Relaxed structures from a DFT study of Se on As's site at the As core of the 30° Shockley partial in GaAs (F-43m)

They can include metastable forms and reference structures, such as a clean host or a free molecule. Learned potentials proposed many of the starting structures, and made any amorphous part.

The defect in the dipole's cell (As287Ga288Se, charge +1), relaxed in r2SCAN:
576
Lattice="21.4436 -19.6645 0.9696 20.3312 19.6645 -0.8532 0 0 16.0337" pbc="T T T"
As 12.498 9.415 -0.357
Ga 28.723 10.222 -0.288
As 17.202 6.135 -0.181
As 24.153 6.12 -0.152
Ga 26.459 6.934 -0.206
As 19.492 9.395 -0.163
As 26.427 9.386 -0.211
Ga 14.837 10.22 -0.231
Ga 21.809 10.206 -0.158
As 14.856 12.678 -0.205
Ga 24.115 13.474 -0.152
As 21.916 2.849 -0.071
Ga 17.272 3.685 -0.116
Ga 24.221 3.668 -0.097
Ga 19.524 6.942 -0.15
As 21.806 12.661 -0.124
Ga 17.189 13.488 -0.132
As 24.135 15.932 -0.078
Ga 22.028 0.397 0.046
As 17.25 15.943 -0.047
Ga 19.579 16.776 -0.021
As 12.976 -0.459 0.144
Ga 15.224 0.414 0.055
Ga 26.861 -2.859 0.237
Ga 12.99 -2.924 0.287
As 29.294 -6.936 0.403
As 31.642 -3.586 0.395
Ga 10.728 -6.306 0.467
Ga 31.623 -6.066 0.496
As 10.756 -3.892 0.473
As 8.391 -7.007 0.594
Ga 6.098 -2.909 0.715
Ga 33.999 -2.807 0.861
As 6.132 -0.418 0.875
Ga 3.886 0.438 0.961
As 41.221 -0.424 1.098
Ga 38.93 0.412 1.159
As 4.212 2.883 1.194
As 34.161 -0.365 1.278
Ga 6.542 3.718 1.341
As 6.642 6.162 1.363
Ga 34.487 3.747 1.505
As 34.524 6.189 1.535
Ga 8.99 6.945 1.579
Ga 11.333 10.26 1.623
As 11.454 2.806 1.725
As 32.189 2.994 1.675
As 13.699 6.137 1.729
Ga 29.908 6.994 1.671
As 29.89 9.435 1.692
As 9.583 -0.621 1.772
Ga 13.777 3.685 1.809
Ga 27.68 3.676 1.85
As 27.622 6.133 1.79
Ga 16.031 6.952 1.809
As 16.005 9.406 1.787
As 22.963 9.388 1.842
Ga 18.332 10.215 1.839
Ga 25.272 10.198 1.803
As 25.262 12.651 1.833
As 18.438 2.857 1.913
As 25.383 2.853 1.911
Ga 20.752 3.67 1.922
As 20.684 6.122 1.863
Ga 22.997 6.934 1.853
As 18.341 12.67 1.875
Ga 20.661 13.486 1.892
As 23.22 -0.422 2.049
As 30.042 -0.41 1.955
Ga 25.521 0.4 2.009
As 20.708 15.943 1.975
Ga 23.022 16.772 1.956
As 16.281 -0.416 2.116
Ga 11.775 0.379 2.081
Ga 18.581 0.408 2.071
As 18.727 -16.789 2.208
Ga 21.035 -15.954 2.176
As 21.043 -3.686 2.191
Ga 16.411 -2.87 2.217
Ga 23.356 -2.872 2.193
As 21.101 -13.501 2.251
Ga 16.494 -12.668 2.312
Ga 23.416 -12.678 2.264
As 16.5 -10.219 2.335
As 23.446 -10.225 2.29
Ga 18.807 -9.404 2.291
Ga 25.769 -9.413 2.334
As 18.788 -6.952 2.274
As 25.766 -6.958 2.307
Ga 21.099 -6.138 2.258
As 14.118 -3.705 2.308
As 28.052 -3.68 2.285
Ga 30.372 -2.821 2.321
Ga 14.155 -6.16 2.352
Ga 28.092 -6.134 2.379
Ga 9.556 -3.017 2.408
Ga 32.169 0.654 2.377
As 30.45 -10.25 2.488
Ga 11.875 -9.442 2.465
As 11.86 -6.997 2.493
As 32.794 -6.931 2.537
Ga 7.232 -6.204 2.612
As 7.25 -3.755 2.666
Ga 35.137 -6.147 2.759
As 35.19 -3.691 2.843
Ga 7.502 0.41 2.757
Ga 37.545 -2.889 2.937
As 2.83 -0.425 2.975
Ga 0.544 0.421 3.034
As 37.788 -0.436 3.145
Ga 35.505 0.367 3.243
As 7.809 2.823 3.264
As 35.615 2.856 3.46
Ga 10.179 3.607 3.631
As 10.171 6.084 3.606
Ga 33.377 6.989 3.56
Ga 31.083 3.846 3.689
As 31.049 6.261 3.679
Ga 12.505 6.942 3.708
As 12.499 9.412 3.653
Ga 28.736 10.221 3.717
As 28.841 2.859 3.842
As 17.196 6.127 3.83
Ga 26.466 6.945 3.799
As 19.493 9.394 3.845
As 26.432 9.397 3.796
Ga 14.833 10.225 3.779
As 14.848 12.686 3.807
As 14.937 2.854 3.857
As 21.92 2.851 3.935
Ga 17.265 3.674 3.899
Ga 24.223 3.668 3.909
As 24.161 6.122 3.854
Ga 19.519 6.939 3.86
Ga 21.811 10.208 3.85
As 21.817 12.666 3.883
Ga 17.181 13.49 3.882
Ga 24.129 13.483 3.855
As 24.179 15.945 3.927
Ga 22.064 0.401 4.044
Ga 28.913 0.379 3.98
As 17.233 15.945 3.973
Ga 19.56 16.775 3.993
As 19.768 -0.419 4.066
As 26.628 -0.424 4.058
Ga 15.065 0.409 4.09
As 22.185 -16.782 4.169
Ga 17.575 -15.962 4.23
Ga 24.509 -15.946 4.19
As 17.578 -3.69 4.219
As 24.531 -3.694 4.221
Ga 19.88 -2.87 4.186
As 12.739 -0.437 4.204
As 17.636 -13.504 4.298
As 24.581 -13.494 4.268
Ga 19.943 -12.681 4.264
Ga 26.909 -12.68 4.339
As 19.962 -10.225 4.292
Ga 22.277 -9.408 4.291
As 15.326 -6.963 4.341
As 22.264 -6.955 4.272
Ga 17.63 -6.142 4.28
Ga 24.584 -6.146 4.296
Ga 12.942 -2.889 4.301
Ga 26.849 -2.867 4.254
As 13.048 -10.24 4.437
As 26.951 -10.222 4.351
Ga 15.347 -9.412 4.351
As 29.298 -6.931 4.41
As 31.659 -3.583 4.4
Ga 29.284 -9.401 4.465
Ga 10.67 -6.146 4.486
Ga 31.63 -6.064 4.503
As 10.638 -3.663 4.499
As 8.383 -6.993 4.601
Ga 6.166 -2.908 4.72
As 6.413 -0.441 4.817
Ga 34.04 -2.844 4.854
Ga 4.087 0.417 4.936
Ga 32.255 0.649 4.86
As 41.151 -0.424 5.126
Ga 38.862 0.416 5.201
As 4.247 2.873 5.201
As 34.379 -0.431 5.274
Ga 6.589 3.686 5.266
As 6.648 6.143 5.367
Ga 34.509 3.753 5.484
As 34.532 6.194 5.543
As 32.227 2.974 5.638
Ga 8.986 6.941 5.567
Ga 11.331 10.263 5.629
As 11.389 2.788 5.723
As 13.683 6.118 5.74
Ga 29.902 7.003 5.709
As 29.888 9.441 5.713
Ga 13.73 3.656 5.822
Ga 27.671 3.68 5.828
As 27.617 6.136 5.798
Ga 16.017 6.94 5.817
As 16.001 9.397 5.793
As 22.961 9.385 5.85
Ga 18.329 10.209 5.846
Ga 25.27 10.193 5.812
As 25.256 12.644 5.847
As 30.243 -0.352 5.949
As 18.443 2.857 5.921
As 25.376 2.853 5.92
Ga 20.755 3.67 5.929
As 20.685 6.122 5.87
Ga 22.998 6.932 5.858
As 18.343 12.664 5.879
Ga 20.663 13.485 5.895
Ga 23.029 16.778 5.948
Ga 18.598 0.407 6.043
Ga 25.483 0.399 6.048
As 20.715 15.942 5.972
As 16.305 -0.421 6.064
As 23.193 -0.426 6.076
As 18.716 -16.786 6.219
Ga 21.029 -15.953 6.186
As 21.039 -3.688 6.206
Ga 16.412 -2.874 6.211
Ga 23.351 -2.875 6.205
As 21.098 -13.498 6.26
Ga 16.5 -12.665 6.318
Ga 23.415 -12.673 6.272
As 16.501 -10.216 6.348
As 23.448 -10.219 6.297
Ga 18.808 -9.403 6.302
Ga 25.773 -9.405 6.344
As 18.786 -6.952 6.289
As 25.775 -6.949 6.315
Ga 14.16 -6.164 6.346
Ga 21.097 -6.14 6.27
As 14.12 -3.71 6.287
As 28.075 -3.659 6.29
Ga 30.401 -2.784 6.32
Ga 11.626 0.383 6.274
Ga 11.875 -9.446 6.44
As 11.864 -7.004 6.436
Ga 28.103 -6.119 6.386
As 30.452 -10.252 6.493
As 32.791 -6.929 6.548
Ga 7.226 -6.219 6.631
Ga 9.523 -3.013 6.623
As 7.225 -3.776 6.711
Ga 35.132 -6.144 6.778
As 35.175 -3.687 6.879
As 2.868 -0.418 6.909
Ga 7.352 0.433 6.944
Ga 37.525 -2.877 6.957
Ga 0.577 0.421 6.989
As 37.704 -0.417 7.2
As 9.516 -0.617 7.252
Ga 35.409 0.445 7.333
As 7.759 2.853 7.286
As 35.599 2.902 7.479
Ga 10.148 3.612 7.636
As 10.158 6.088 7.609
Ga 33.37 6.993 7.567
Ga 31.085 3.727 7.675
As 31.069 6.18 7.677
Ga 12.493 6.941 7.712
As 12.497 9.412 7.659
Ga 28.722 10.22 7.729
As 28.813 2.883 7.84
As 17.2 6.134 7.836
Ga 26.458 6.933 7.811
As 26.426 9.385 7.806
Ga 14.834 10.219 7.786
As 14.856 12.678 7.812
Ga 29 0.439 7.913
As 21.915 2.849 7.947
As 14.95 2.854 7.856
Ga 17.266 3.684 7.902
Ga 24.22 3.667 7.92
As 24.153 6.119 7.865
Ga 19.522 6.942 7.867
As 19.491 9.394 7.854
Ga 21.808 10.205 7.859
As 21.805 12.66 7.893
Ga 17.188 13.488 7.885
Ga 24.114 13.472 7.864
As 24.135 15.928 7.937
As 26.7 -0.412 8.034
As 17.25 15.943 7.969
Ga 19.579 16.776 7.995
As 19.725 -0.417 8.084
Ga 15.218 0.415 8.072
Ga 22.028 0.397 8.063
As 22.19 -16.783 8.17
Ga 17.576 -15.957 8.245
Ga 24.514 -15.951 8.179
As 17.561 -3.685 8.229
As 24.542 -3.687 8.227
Ga 19.866 -2.868 8.196
As 12.971 -0.456 8.159
As 17.636 -13.5 8.309
As 24.584 -13.498 8.267
Ga 19.945 -12.68 8.274
Ga 26.915 -12.69 8.334
As 19.966 -10.225 8.301
Ga 22.281 -9.407 8.3
As 22.271 -6.954 8.28
Ga 17.617 -6.139 8.291
Ga 24.591 -6.141 8.304
Ga 12.987 -2.919 8.305
Ga 26.861 -2.859 8.255
As 13.026 -10.221 8.446
As 26.951 -10.229 8.358
Ga 15.335 -9.411 8.36
As 15.311 -6.959 8.353
As 29.294 -6.934 8.42
As 31.643 -3.585 8.412
Ga 29.282 -9.404 8.469
Ga 10.729 -6.309 8.486
Ga 31.624 -6.064 8.513
As 10.757 -3.898 8.491
As 8.391 -7.009 8.61
Ga 6.096 -2.907 8.731
Ga 33.999 -2.806 8.878
As 6.134 -0.429 8.867
Ga 3.897 0.442 8.977
As 41.22 -0.424 9.111
Ga 38.93 0.412 9.174
As 4.215 2.884 9.217
As 34.161 -0.365 9.295
Ga 6.57 3.692 9.275
As 6.636 6.146 9.385
Ga 34.488 3.747 9.522
As 34.524 6.189 9.552
Ga 8.98 6.94 9.57
Ga 11.33 10.259 9.635
As 11.428 2.812 9.704
As 32.189 2.994 9.691
As 13.693 6.134 9.74
Ga 29.908 6.993 9.688
As 29.89 9.434 9.71
As 9.588 -0.626 9.775
Ga 13.747 3.68 9.818
As 27.622 6.132 9.807
Ga 16.024 6.949 9.824
As 16.003 9.404 9.803
Ga 25.271 10.197 9.819
As 25.262 12.65 9.849
As 18.434 2.856 9.93
As 25.383 2.853 9.928
Ga 20.749 3.67 9.939
Ga 27.68 3.676 9.867
As 20.682 6.122 9.88
Ga 22.995 6.934 9.87
As 22.962 9.387 9.859
Ga 18.33 10.213 9.856
As 18.339 12.669 9.891
Ga 20.659 13.484 9.908
As 30.042 -0.41 9.972
Ga 25.521 0.4 10.027
As 20.705 15.94 9.991
Ga 23.019 16.767 9.968
As 16.279 -0.415 10.131
As 23.22 -0.422 10.066
Ga 11.768 0.398 10.091
Ga 18.579 0.408 10.088
As 18.726 -16.789 10.224
Ga 21.034 -15.955 10.188
As 21.043 -3.686 10.208
Ga 16.41 -2.869 10.235
Ga 23.356 -2.873 10.209
As 21.102 -13.502 10.267
Ga 16.495 -12.669 10.328
Ga 23.419 -12.681 10.275
As 23.447 -10.227 10.306
Ga 18.807 -9.405 10.307
As 18.788 -6.953 10.291
As 25.767 -6.96 10.326
Ga 21.099 -6.138 10.274
As 14.116 -3.704 10.324
As 28.052 -3.68 10.303
Ga 30.373 -2.822 10.338
As 16.5 -10.219 10.351
Ga 25.771 -9.416 10.351
Ga 14.155 -6.159 10.369
Ga 28.092 -6.135 10.397
Ga 9.556 -3.016 10.422
Ga 32.169 0.654 10.394
As 30.45 -10.253 10.502
Ga 11.875 -9.443 10.483
As 11.86 -6.998 10.512
As 32.794 -6.932 10.553
Ga 7.232 -6.207 10.629
As 7.25 -3.759 10.68
Ga 7.502 0.408 10.739
Ga 35.136 -6.148 10.775
As 35.19 -3.691 10.86
Ga 37.545 -2.889 10.953
As 2.821 -0.43 10.98
Ga 0.538 0.419 11.048
As 37.788 -0.436 11.161
Ga 35.505 0.366 11.26
As 7.806 2.82 11.269
As 35.615 2.856 11.476
Ga 10.173 3.607 11.621
As 10.17 6.082 11.607
Ga 33.377 6.988 11.577
Ga 31.083 3.845 11.706
As 31.049 6.26 11.696
Ga 12.503 6.94 11.717
As 12.497 9.411 11.668
Ga 28.736 10.22 11.734
As 17.194 6.127 11.845
Ga 26.466 6.945 11.816
As 26.432 9.397 11.813
Ga 14.832 10.224 11.795
As 14.847 12.685 11.824
As 14.929 2.855 11.864
As 28.841 2.859 11.859
Ga 17.259 3.674 11.915
Ga 24.222 3.668 11.926
As 24.161 6.122 11.871
Ga 19.518 6.938 11.877
As 19.492 9.393 11.861
Ga 21.81 10.207 11.867
As 21.815 12.665 11.9
Ga 17.18 13.489 11.898
Ga 24.128 13.481 11.87
As 24.174 15.943 11.942
Ga 28.913 0.378 11.997
As 21.919 2.851 11.952
As 17.232 15.944 11.99
Ga 19.558 16.773 12.009
As 19.768 -0.419 12.082
As 26.628 -0.424 12.075
Ga 15.063 0.41 12.105
Ga 22.064 0.401 12.06
As 22.174 -16.784 12.188
Ga 17.574 -15.963 12.247
Ga 24.495 -15.947 12.186
As 17.578 -3.69 12.235
As 24.531 -3.694 12.238
Ga 19.88 -2.87 12.203
As 12.736 -0.436 12.211
As 17.636 -13.504 12.315
As 24.578 -13.497 12.285
Ga 19.943 -12.682 12.279
Ga 26.909 -12.689 12.345
As 19.962 -10.226 12.309
Ga 22.276 -9.409 12.306
As 22.264 -6.956 12.288
Ga 17.63 -6.142 12.297
Ga 24.584 -6.146 12.312
Ga 12.942 -2.888 12.317
Ga 26.849 -2.867 12.271
As 26.95 -10.229 12.372
Ga 15.347 -9.413 12.368
As 15.327 -6.964 12.357
As 29.298 -6.934 12.428
As 31.659 -3.584 12.417
As 13.048 -10.241 12.454
Ga 29.283 -9.405 12.477
Ga 10.67 -6.145 12.504
Ga 31.629 -6.066 12.519
As 10.637 -3.66 12.515
As 8.383 -6.993 12.618
Ga 6.162 -2.919 12.73
As 6.393 -0.44 12.799
Ga 34.039 -2.845 12.871
Ga 4.063 0.403 12.945
Ga 32.255 0.649 12.877
As 41.148 -0.426 13.143
Ga 38.86 0.415 13.218
As 4.213 2.86 13.218
Ga 6.525 3.689 13.189
As 34.379 -0.432 13.291
As 6.649 6.132 13.392
Ga 34.509 3.752 13.501
As 34.533 6.193 13.56
Ga 8.991 6.934 13.565
Ga 11.331 10.258 13.643
As 11.386 2.782 13.724
As 32.227 2.974 13.655
Ga 29.902 7.003 13.726
As 29.889 9.441 13.73
Ga 13.739 3.658 13.837
Ga 27.671 3.681 13.845
As 13.683 6.118 13.753
As 27.617 6.137 13.815
Ga 16.02 6.94 13.833
As 16.001 9.397 13.809
Ga 25.271 10.194 13.829
As 18.442 2.857 13.934
As 25.376 2.853 13.937
Ga 20.755 3.67 13.945
As 20.685 6.122 13.886
Ga 22.998 6.933 13.875
As 22.962 9.386 13.867
Ga 18.329 10.208 13.863
As 25.257 12.647 13.864
As 18.343 12.664 13.895
Ga 20.662 13.483 13.912
As 30.243 -0.352 13.966
As 20.713 15.94 13.989
Ga 23.027 16.772 13.965
As 16.305 -0.421 14.078
As 23.193 -0.425 14.093
Ga 18.599 0.408 14.059
Ga 25.484 0.4 14.065
As 18.712 -16.787 14.237
Ga 21.024 -15.953 14.203
As 21.04 -3.688 14.223
Ga 16.413 -2.874 14.228
Ga 23.351 -2.875 14.222
As 21.095 -13.499 14.277
Ga 16.5 -12.666 14.335
Ga 23.41 -12.671 14.284
As 23.446 -10.218 14.314
Ga 18.808 -9.404 14.319
As 18.786 -6.952 14.305
As 25.775 -6.949 14.332
Ga 21.097 -6.139 14.287
As 14.12 -3.71 14.301
As 28.075 -3.661 14.307
Ga 30.401 -2.785 14.337
Ga 11.646 0.383 14.287
As 16.501 -10.216 14.364
Ga 25.772 -9.405 14.359
Ga 14.161 -6.164 14.362
Ga 28.103 -6.121 14.402
As 30.45 -10.259 14.51
Ga 11.875 -9.446 14.457
As 11.864 -7.003 14.453
As 32.789 -6.933 14.565
Ga 7.227 -6.217 14.648
Ga 9.523 -3.006 14.638
As 7.225 -3.77 14.727
Ga 35.131 -6.146 14.795
As 35.174 -3.688 14.896
As 2.862 -0.423 14.928
Ga 7.324 0.327 14.942
Ga 37.524 -2.878 14.974
Ga 0.571 0.419 15.006
As 37.704 -0.418 15.218
As 9.528 -0.599 15.28
Se 7.755 2.843 15.297
Ga 35.408 0.444 15.351
As 35.598 2.901 15.497
As 10.156 6.113 15.631
Ga 33.37 6.993 15.583
Ga 10.312 3.666 15.691
Ga 31.085 3.727 15.692
As 31.069 6.18 15.694
Ga 12.512 6.947 15.732
Ga 29 0.439 15.93
As 14.956 2.853 15.872
As 28.814 2.883 15.856
As 19.726 -0.417 16.1
As 26.7 -0.412 16.051
As 22.185 -16.784 16.189
Ga 24.503 -15.941 16.199
As 17.562 -3.686 16.246
As 24.541 -3.686 16.244
Ga 19.867 -2.868 16.212
Ga 17.575 -15.957 16.264
As 17.635 -13.5 16.327
As 24.577 -13.493 16.284
Ga 19.943 -12.679 16.292
Ga 26.905 -12.688 16.349
As 19.965 -10.224 16.318
Ga 22.279 -9.406 16.316
As 22.27 -6.953 16.296
Ga 17.618 -6.14 16.307
Ga 24.59 -6.14 16.319
As 26.95 -10.229 16.374
Ga 15.335 -9.412 16.377
As 15.311 -6.959 16.369
As 13.027 -10.221 16.463
Ga 29.282 -9.408 16.486
